Simulation summary

At the PET-OMat-S (machine-learned potential) level, Hf2Co3NiSi4 (#115) shows a lowest Γ-point phonon frequency excluding acoustic modes (imaginary reported as negative) of 87.77 cm⁻¹.

According to PET-OMat-S (machine-learned potential), Hf5AlC2 (P-6m2) has a lowest Γ-point phonon frequency excluding acoustic modes (imaginary reported as negative) of 42.14 cm⁻¹.

According to SevenNet-l3i5 (machine-learned potential), HfGeS4 (#88) has a lowest Γ-point phonon frequency excluding acoustic modes (imaginary reported as negative) of 71.46 cm⁻¹.

At the DFT-HSE06 level, NpAl3 (#221) (+4.5% strain along [110], no Poisson relaxation) (remark: not the ground state; doubtful) shows a lowest Γ-point phonon frequency excluding acoustic modes (imaginary reported as negative) of 143.1 cm⁻¹.

At the MACE-MPA-0 (machine-learned potential) level, AlB4NP4 (#160) shows a lowest Γ-point phonon frequency excluding acoustic modes (imaginary reported as negative) of 75.75 cm⁻¹.

At the SevenNet-l3i5 (machine-learned potential) level, Pb3Hg2S5 (#12) shows a lowest Γ-point phonon frequency excluding acoustic modes (imaginary reported as negative) of -32.22 cm⁻¹.

According to PET-OMat-S (machine-learned potential), Co2Mo2Si3Ge (#99) has a lowest Γ-point phonon frequency excluding acoustic modes (imaginary reported as negative) of 60.39 cm⁻¹.

According to MACE-MPA-0 (machine-learned potential), Li2PbSnO4 (#187) has a lowest Γ-point phonon frequency excluding acoustic modes (imaginary reported as negative) of 57.53 cm⁻¹.

At the DFT-PBEsol level, WCo4Al3 (#139) shows a lowest Γ-point phonon frequency excluding acoustic modes (imaginary reported as negative) of 166.8 cm⁻¹.

According to SevenNet-0 (machine-learned potential), Co3Pd5 (#25) has a lowest Γ-point phonon frequency excluding acoustic modes (imaginary reported as negative) of 54.30 cm⁻¹.

At the PET-OMat-S (machine-learned potential) level, NiCuAl4 (#156) shows a lowest Γ-point phonon frequency excluding acoustic modes (imaginary reported as negative) of 63.80 cm⁻¹.

At the HISS level, SnSi4O9 (#5) shows a lowest Γ-point phonon frequency excluding acoustic modes (imaginary reported as negative) of 72.27 cm⁻¹.

At the MACE-MPA-0 (machine-learned potential) level, Rb3SbTe4 (#217) shows a lowest Γ-point phonon frequency excluding acoustic modes (imaginary reported as negative) of 30.33 cm⁻¹.

According to PET-OMAD-S (machine-learned potential), Ag8Ge (#139) has a lowest Γ-point phonon frequency excluding acoustic modes (imaginary reported as negative) of 81.83 cm⁻¹.

At the HSE06+D3 level, CIN (#59) (at a pressure of 1.5 GPa) shows a lowest Γ-point phonon frequency excluding acoustic modes (imaginary reported as negative) of 51.51 cm⁻¹.

According to SevenNet-0 (machine-learned potential), Ba2RuCoO6 (#225) has a lowest Γ-point phonon frequency excluding acoustic modes (imaginary reported as negative) of 43.09 cm⁻¹.

According to MACE-MPA-0 (machine-learned potential), TaCr2B4 (#71) has a lowest Γ-point phonon frequency excluding acoustic modes (imaginary reported as negative) of 178.7 cm⁻¹.

At the SevenNet-l3i5 (machine-learned potential) level, Hf6ZrTiAs2 (#123) shows a lowest Γ-point phonon frequency excluding acoustic modes (imaginary reported as negative) of -87.45 cm⁻¹.

According to PET-OMat-S (machine-learned potential), PbCdTeSe (#123) has a lowest Γ-point phonon frequency excluding acoustic modes (imaginary reported as negative) of -73.30 cm⁻¹.

At the DFT-PBEsol level, Na4WO5 (I4) shows a lowest Γ-point phonon frequency excluding acoustic modes (imaginary reported as negative) of 142.3 cm⁻¹, a mean electronic dielectric constant ε_∞ of 3.219, a polarization-averaged long-wavelength refractive index of 1.794 and an optical anisotropy Δn (n_e − n_o) of -0.102.

At the SevenNet-l3i5 (machine-learned potential) level, LaAuSi (P63mc) (remark: doubtful) shows a lowest Γ-point phonon frequency excluding acoustic modes (imaginary reported as negative) of 59.23 cm⁻¹.

According to PET-MAD-S 1.6 (machine-learned potential), RhZn2Ga (P21/m) has a lowest Γ-point phonon frequency excluding acoustic modes (imaginary reported as negative) of 54.66 cm⁻¹.

According to SevenNet-0 (machine-learned potential), Li3ErBi2 (P-3m1) has a lowest Γ-point phonon frequency excluding acoustic modes (imaginary reported as negative) of 61.80 cm⁻¹.

According to SevenNet-l3i5 (machine-learned potential), Cs2CaSnO4 (#10) has a lowest Γ-point phonon frequency excluding acoustic modes (imaginary reported as negative) of 19.56 cm⁻¹.

At the MACE-MPA-0 (machine-learned potential) level, Ba2Sc2Sn2O (#139) shows a lowest Γ-point phonon frequency excluding acoustic modes (imaginary reported as negative) of 65.83 cm⁻¹.

At the PET-OMat-S (machine-learned potential) level, Li3AgLu4S8 (P-3m1) shows a lowest Γ-point phonon frequency excluding acoustic modes (imaginary reported as negative) of 26.02 cm⁻¹.

At the MACE-MPA-0 (machine-learned potential) level, PdCd2 (C2/m) shows a lowest Γ-point phonon frequency excluding acoustic modes (imaginary reported as negative) of 55.22 cm⁻¹.

At the PET-OMAD-S (machine-learned potential) level, Sr3PtAl2InGe2 (#38) shows a lowest Γ-point phonon frequency excluding acoustic modes (imaginary reported as negative) of 85.09 cm⁻¹.

According to MACE-MPA-0 (machine-learned potential), ScPt2Zn2 (#123) has a lowest Γ-point phonon frequency excluding acoustic modes (imaginary reported as negative) of 65.66 cm⁻¹.

At the rigid-ion Morse (force field) level, MgTiO3 (#87) shows a lowest Γ-point phonon frequency excluding acoustic modes (imaginary reported as negative) of 60.44 cm⁻¹.

At the SevenNet-l3i5 (machine-learned potential) level, UPdAu4 (F-43m) shows a lowest Γ-point phonon frequency excluding acoustic modes (imaginary reported as negative) of -43.43 cm⁻¹.

According to DFT-PBEsol, V8CrFe3 (#12) has a lowest Γ-point phonon frequency excluding acoustic modes (imaginary reported as negative) of 137.9 cm⁻¹.